compound, system, method, remark, result
amorphous InGaZnO4 (cooled at 270 K/ps), "O atom (bonded to 2 Ga and 1 Zn; 2.99 Å from the defect) at an O vacancy holding two H (charge 0; as two H on metals; the missing O was bonded to 2 In and 1 Ga; nearest metals Ga at 1.8 Å, In at 2.3 Å, Zn at 2.8 Å, In at 2.9 Å and Zn at 3.5 Å)", r2SCAN, not checked against measurements; a learned potential made the glass; includes a lasting rearrangement of the glass; with the core hole its sign may differ, O 1s XPS binding energy shift (initial-state approximation) referenced to the mean of all O sites in the defect-free film 0.05 eV; initial-state chemical shift of the O 1s XPS binding energy from the same atom's defect-free value 0.02 eV
amorphous In2O3, "O atom (bonded to 3 In; 2.28 Å from the defect) at an O vacancy holding two H (charge +2; as one H on metal and a hydroxyl; the missing O was bonded to 4 In; nearest metals In at 1.9 Å, In at 2.2 Å, In at 2.3 Å, In at 2.5 Å and In at 3.7 Å)", r2SCAN, "not checked against measurements; a learned potential made the glass; without the cell's charged background, about 0.2 eV higher per unit of positive charge; with the core hole its sign may differ", O 1s XPS binding energy shift (initial-state approximation) referenced to the mean of all O sites in the defect-free film 0.15 eV; initial-state chemical shift of the O 1s XPS binding energy from the same atom's defect-free value 0.12 eV
"amorphous mixed oxide of indium, gallium and zinc in the atomic proportions 2:1:2", "O atom (bonded to 1 Ga and 3 Zn; 3.31 Å from the defect) at an O vacancy holding one H (charge +1; as H on metal; the missing O was bonded to 2 In and 2 Zn; nearest metals Zn at 1.8 Å, Zn at 1.9 Å, In at 2.2 Å, In at 2.6 Å and Ga at 3.4 Å)", r2SCAN, "not checked against measurements; a learned potential made the glass; without the cell's charged background, about 0.2 eV higher per unit of positive charge; with the core hole its sign may differ", O 1s XPS binding energy shift (initial-state approximation) referenced to the mean of all O sites in the defect-free film -0.13 eV; initial-state chemical shift of the O 1s XPS binding energy from the same atom's defect-free value 0.03 eV
"amorphous mixed oxide of indium, gallium and zinc in the atomic proportions 1:1:4", "O atom (bonded to 4 Zn; 3.17 Å from the defect) at an O vacancy holding two H (charge 0; as two H on metals; the missing O was bonded to 1 Ga and 2 Zn; nearest metals Zn at 1.8 Å, Zn at 1.9 Å, Ga at 2.4 Å, Zn at 3.3 Å and Ga at 3.3 Å)", r2SCAN, not checked against measurements; a learned potential made the glass; with the core hole its sign may differ, O 1s XPS binding energy shift (initial-state approximation) referenced to the mean of all O sites in the defect-free film -0.14 eV; initial-state chemical shift of the O 1s XPS binding energy from the same atom's defect-free value 0.19 eV
amorphous In-Ga-Zn oxide (In:Ga:Zn = 1:2:1), "O atom (bonded to 2 Ga and 1 Zn; 2.58 Å from the defect) at interstitial H (charge +1; as a hydroxyl; nearest metals Zn at 2.5 Å, Zn at 2.5 Å, Zn at 2.5 Å, Ga at 3.2 Å and Ga at 3.2 Å)", r2SCAN, "not checked against measurements; a learned potential made the glass; without the cell's charged background, about 0.2 eV higher per unit of positive charge; with the core hole its sign may differ", O 1s XPS binding energy shift (initial-state approximation) referenced to the mean of all O sites in the defect-free film 0.34 eV; initial-state chemical shift of the O 1s XPS binding energy from the same atom's defect-free value -0.03 eV
"amorphous mixed oxide of indium, gallium and zinc in the atomic proportions 1:3:6", "O atom (bonded to 1 Ga and 2 Zn; 2.82 Å from the defect) at an O vacancy (charge +2; the missing O was bonded to 1 Ga and 3 Zn; nearest metals Zn at 2.1 Å, Zn at 2.4 Å, Ga at 2.5 Å, Ga at 2.9 Å and Zn at 3.2 Å)", r2SCAN, "not checked against measurements; a learned potential made the glass; the structure isn't a minimum in HSE06; includes a lasting rearrangement of the glass; without the cell's charged background, about 0.2 eV higher per unit of positive charge; with the core hole its sign may differ", O 1s XPS binding energy shift (initial-state approximation) referenced to the mean of all O sites in the defect-free film 0.08 eV; initial-state chemical shift of the O 1s XPS binding energy from the same atom's defect-free value 0.39 eV
"amorphous mixed oxide of indium, gallium and zinc in the atomic proportions 10:1:1", "O atom (bonded to 3 In and 1 Zn; 2.75 Å from the defect) at an O vacancy holding one H (charge +1; as H on metal; the missing O was bonded to 3 In and 1 Zn; nearest metals In at 2.1 Å, In at 2.2 Å, Zn at 2.4 Å, In at 2.8 Å and In at 3.4 Å)", r2SCAN, "not checked against measurements; a learned potential made the glass; without the cell's charged background, about 0.2 eV higher per unit of positive charge; with the core hole its sign may differ", O 1s XPS binding energy shift (initial-state approximation) referenced to the mean of all O sites in the defect-free film -0.06 eV; initial-state chemical shift of the O 1s XPS binding energy from the same atom's defect-free value 0.16 eV
non-crystalline Ga-Zn oxide of metal composition Ga:Zn = 2:1, "O atom (bonded to 3 Ga and 1 Zn; 3.23 Å from the defect) at interstitial H (charge -1; as H on metal; nearest metals Zn at 1.7 Å, Zn at 1.8 Å, Zn at 1.9 Å, Ga at 3.1 Å and Ga at 3.5 Å)", r2SCAN, "not checked against measurements; a learned potential made the glass; usually not the lowest form at this charge; includes a lasting rearrangement of the glass; without the cell's charged background, about 0.2 eV higher per unit of positive charge; with the core hole its sign may differ", O 1s XPS binding energy shift (initial-state approximation) referenced to the mean of all O sites in the defect-free film -0.25 eV; initial-state chemical shift of the O 1s XPS binding energy from the same atom's defect-free value 0.24 eV
non-crystalline Ga-Zn oxide of metal composition Ga:Zn = 1:1, "O atom (bonded to 2 Ga and 1 Zn; 3.46 Å from the defect) at interstitial H (charge -1; as a hydroxyl; nearest metals Ga at 2.4 Å, Ga at 2.5 Å, Zn at 2.5 Å, Ga at 2.7 Å and Ga at 2.9 Å)", r2SCAN, "not checked against measurements; a learned potential made the glass; metals trap two of the electrons, and in HSE06 such forms are almost never as stable as charge +1; includes a lasting rearrangement of the glass; without the cell's charged background, about 0.2 eV higher per unit of positive charge; with the core hole its sign may differ", O 1s XPS binding energy shift (initial-state approximation) referenced to the mean of all O sites in the defect-free film -0.21 eV; initial-state chemical shift of the O 1s XPS binding energy from the same atom's defect-free value -0.07 eV
amorphous In-Ga-Zn oxide (In:Ga:Zn = 3:1:2), "O atom (bonded to 1 In and 3 Zn; 3.71 Å from the defect) at an O vacancy (charge 0; the missing O was bonded to 2 In and 1 Ga; nearest metals Ga at 1.5 Å, In at 1.8 Å, In at 2.5 Å, Ga at 3.4 Å and Zn at 3.5 Å)", r2SCAN, not checked against measurements; a learned potential made the glass; with the core hole its sign may differ, O 1s XPS binding energy shift (initial-state approximation) referenced to the mean of all O sites in the defect-free film 0.07 eV; initial-state chemical shift of the O 1s XPS binding energy from the same atom's defect-free value -0.08 eV
"amorphous mixed oxide of indium, gallium and zinc in the atomic proportions 2:1:1", "O atom (bonded to 2 In, 1 Ga and 1 Zn; 3.96 Å from the defect) at interstitial H (charge -1; as H on metal; nearest metals Zn at 1.7 Å, Zn at 1.8 Å, In at 2.1 Å, In at 3.1 Å and In at 3.3 Å)", r2SCAN, "not checked against measurements; a learned potential made the glass; usually not the lowest form at this charge; without the cell's charged background, about 0.2 eV higher per unit of positive charge; with the core hole its sign may differ", O 1s XPS binding energy shift (initial-state approximation) referenced to the mean of all O sites in the defect-free film 0.52 eV; initial-state chemical shift of the O 1s XPS binding energy from the same atom's defect-free value -0.02 eV
non-crystalline In-Ga oxide of metal composition In:Ga = 1:2, "O atom (bonded to 2 In and 2 Ga; 3.31 Å from the defect) at interstitial H (charge +1; as a hydroxyl; nearest metals Ga at 2.4 Å, In at 2.5 Å, Ga at 2.6 Å, In at 2.7 Å and Ga at 2.8 Å)", r2SCAN, "not checked against measurements; a learned potential made the glass; without the cell's charged background, about 0.2 eV higher per unit of positive charge; with the core hole its sign may differ", O 1s XPS binding energy shift (initial-state approximation) referenced to the mean of all O sites in the defect-free film 0.32 eV; initial-state chemical shift of the O 1s XPS binding energy from the same atom's defect-free value 0.12 eV
non-crystalline In-Ga oxide of metal composition In:Ga = 2:1, "O atom (neighbours Ga at 1.91 Å (which has 4 O), Ga at 1.92 Å (4 O), In at 2.24 Å (6 O), In at 2.26 Å (6 O)), defect-free, quenched sample 1", r2SCAN, not checked against measurements; a learned potential made the glass, O 1s XPS binding energy shift (initial-state approximation) referenced to the mean of all O sites in the defect-free film 0.89 eV
Ga2O3 in the amorphous phase, "O atom (bonded to 3 Ga; 3.81 Å from the defect) (the lower in shift of 2 such) at interstitial H (charge +1; as a hydroxyl; nearest metals Ga at 2.3 Å, Ga at 2.4 Å, Ga at 2.5 Å, Ga at 2.7 Å and Ga at 3.1 Å)", r2SCAN, "not checked against measurements; a learned potential made the glass; without the cell's charged background, about 0.2 eV higher per unit of positive charge; with the core hole its sign may differ", O 1s XPS binding energy shift (initial-state approximation) referenced to the mean of all O sites in the defect-free film -0.51 eV; initial-state chemical shift of the O 1s XPS binding energy from the same atom's defect-free value 0.04 eV
non-crystalline In-Zn oxide of metal composition In:Zn = 2:1, "O atom (bonded to 1 In and 3 Zn; 3.61 Å from the defect) at an O vacancy holding two H (charge +2; as one H on metal and a hydroxyl; the missing O was bonded to 2 In and 2 Zn; nearest metals In at 2.0 Å, Zn at 2.1 Å, In at 2.7 Å, Zn at 3.3 Å and Zn at 3.4 Å)", r2SCAN, "not checked against measurements; a learned potential made the glass; without the cell's charged background, about 0.2 eV higher per unit of positive charge; with the core hole its sign may differ", O 1s XPS binding energy shift (initial-state approximation) referenced to the mean of all O sites in the defect-free film 0.07 eV; initial-state chemical shift of the O 1s XPS binding energy from the same atom's defect-free value 0.00 eV
"amorphous mixed oxide of indium, gallium and zinc in the atomic proportions 5:1:6", "O atom (bonded to 2 In and 2 Zn; 2.77 Å from the defect) at interstitial H (charge +1; as a hydroxyl; nearest metals Zn at 2.6 Å, Zn at 2.6 Å, In at 2.6 Å, Zn at 2.8 Å and Zn at 2.8 Å)", r2SCAN, "not checked against measurements; a learned potential made the glass; includes a lasting rearrangement of the glass; without the cell's charged background, about 0.2 eV higher per unit of positive charge; with the core hole its sign may differ", O 1s XPS binding energy shift (initial-state approximation) referenced to the mean of all O sites in the defect-free film 0.13 eV; initial-state chemical shift of the O 1s XPS binding energy from the same atom's defect-free value -0.01 eV